DFT results

TiHf₃O₈ (Pmm2) / MACE-MPA-0+D3(BJ) (machine-learned potential) / volume per atom 11 Å3/atom
SbB₄As₅ (R3m) / DFT (PBEsol) / density of states N(E) averaged over approximately EF ± 0.2 eV 0.115 states/eV per atom